First-principles data

formula & space group & system & functional & remark & highest phonon wavenumber at q = 0 (without LO–TO splitting) [cm^-1] \\
\hline
Mg2ZrN2 & P-3m1, no. 164 & -1% uniaxial strain along [0001] & DFT-PBEsol & without LO-TO splitting & 483 \\